Simulation summary

Crystal, Space group, Method, Result, measured
chalcopyrite AgGaSe₂, "I4̄2d, #122", r²SCAN, slope of Eg(T) at T = 300 K -0.08 meV/K; band gap ZPR -49 meV; vibrational correction to the energy gap at 300 K including zero-point motion -49 meV; Eg(300 K) − Eg(0 K) 0.00 meV; mean optical dielectric constant 7.80, electronic permittivity = 6.8 (298 K)
CuPt₂S₄, "P2/m, #10", r²SCAN, electron-phonon contribution to the band gap temperature coefficient at 300 K (fixed lattice) -0.08 meV/K; constant-volume zero-point band-gap renormalisation -25 meV; fixed-lattice el-ph ΔEg(300 K) including ZPR -35 meV, -
CuAu-ordered Ga2SbAs, P-4m2, r²SCAN, implicit (volume expansion) part of the temperature derivative of the energy gap at 300 K -0.12 meV/K; zero-point lattice expansion (ZPLE) contribution to the band gap ZPR -20 meV; band gap shift at 300 K due to zero-point and thermal lattice expansion -42 meV, -
orthorhombic Ta₃N₅, -, r²SCAN, implicit (volume expansion) part of the temperature derivative of the energy gap at 300 K -0.04 meV/K; zero-point lattice expansion (ZPLE) contribution to the band gap ZPR -8 meV; band gap shift at 300 K due to zero-point and thermal lattice expansion -16 meV, -
FeSi₄P₄, "P1, #1", r²SCAN, slope of Eg(T) at T = 300 K -0.24 meV/K; band gap ZPR -78 meV; vibrational correction to the energy gap at 300 K including zero-point motion -116 meV; Eg(300 K) − Eg(0 K) -38 meV; mean optical dielectric constant 14.70, -
Zr₃O₃N₂, "Cmcm, #63", r²SCAN, implicit (volume expansion) part of the temperature derivative of the energy gap at 300 K -0.02 meV/K; zero-point lattice expansion (ZPLE) contribution to the band gap ZPR -9 meV; band gap shift at 300 K due to zero-point and thermal lattice expansion -11 meV, -
Sr2Hf3O8, C2/m, r²SCAN, electron-phonon contribution to the band gap temperature coefficient at 300 K (fixed lattice) -0.80 meV/K; constant-volume zero-point band-gap renormalisation -577 meV; fixed-lattice el-ph ΔEg(300 K) including ZPR -706 meV, -
Zn₂GeSiP₄, "I4̄, #82", r²SCAN, electron-phonon contribution to the band gap temperature coefficient at 300 K (fixed lattice) -0.27 meV/K; constant-volume zero-point band-gap renormalisation -70 meV; fixed-lattice el-ph ΔEg(300 K) including ZPR -120 meV, -
enargite-type Cu₃PSe₄, -, r²SCAN, slope of Eg(T) at T = 300 K -0.17 meV/K; band gap ZPR -45 meV; vibrational correction to the energy gap at 300 K including zero-point motion -72 meV; Eg(300 K) − Eg(0 K) -27 meV; mean optical dielectric constant 12.50, -
ordered In₀.₇₅Al₀.₂₅Sb, "P4̄3m, #215", r²SCAN, slope of Eg(T) at T = 300 K -0.33 meV/K; band gap ZPR -42 meV; vibrational correction to the energy gap at 300 K including zero-point motion -112 meV; Eg(300 K) − Eg(0 K) -70 meV; mean optical dielectric constant 13.30, -
wurtzite MgTe, -, r²SCAN, electron-phonon contribution to the band gap temperature coefficient at 300 K (fixed lattice) -0.89 meV/K; constant-volume zero-point band-gap renormalisation -112 meV; fixed-lattice el-ph ΔEg(300 K) including ZPR -320 meV, -
ordered Mg₀.₅Cd₀.₅Se, "R3m, #160", r²SCAN, electron-phonon contribution to the band gap temperature coefficient at 300 K (fixed lattice) -0.58 meV/K; constant-volume zero-point band-gap renormalisation -86 meV; fixed-lattice el-ph ΔEg(300 K) including ZPR -221 meV, -
Mg₂FeH₆, "Fm3̄m, #225", r²SCAN, implicit (volume expansion) part of the temperature derivative of the energy gap at 300 K -0.08 meV/K; zero-point lattice expansion (ZPLE) contribution to the band gap ZPR -37 meV; band gap shift at 300 K due to zero-point and thermal lattice expansion -51 meV, -
TcP₃, "Pnma, #62", r²SCAN, slope of Eg(T) at T = 300 K -0.23 meV/K; band gap ZPR -62 meV; vibrational correction to the energy gap at 300 K including zero-point motion -103 meV; Eg(300 K) − Eg(0 K) -41 meV; mean optical dielectric constant 18.70, -
Ruddlesden-Popper Ba₂ZrO₄, -, r²SCAN, implicit (volume expansion) part of the temperature derivative of the energy gap at 300 K 0.02 meV/K; zero-point lattice expansion (ZPLE) contribution to the band gap ZPR 1 meV; band gap shift at 300 K due to zero-point and thermal lattice expansion 4 meV, -
rhombohedral Al₄C₃, -, r²SCAN, electron-phonon contribution to the band gap temperature coefficient at 300 K (fixed lattice) -0.37 meV/K; constant-volume zero-point band-gap renormalisation -247 meV; fixed-lattice el-ph ΔEg(300 K) including ZPR -303 meV, -